* tetragonal Sc3Co2In (space group P4/mmm, tetragonal): r²SCAN permittivity at 633 nm (ε1) 9.0, permittivity at 633 nm (ε2) 17
* H2I3 (space group Fdd2): r2SCAN+rVV10 permittivity at 633 nm (ε1) -6.3, permittivity at 633 nm (ε2) 0.58
* triclinic NaCu2NpCl8 (space group P-1, triclinic): r2SCAN+rVV10 electron density of states mass 4.3 m_e, effective density of conduction states at 300 K 2.2e+20 per cm³, distance to the next conduction band of its spin 0.83 eV, distance to the conduction bottom of the other spin 1.45 eV, hole mass 5.9 m_e, hole density of states mass 3.3 m_e
* hexagonal ThHg2 (space group P63/mmc, hexagonal): r²SCAN elastic constant (C11) 148 GPa, elastic constant (C12) 85.8 GPa, elastic constant (C13) 56.9 GPa, elastic constant (C33) 113 GPa, elastic constant (C44) 48.6 GPa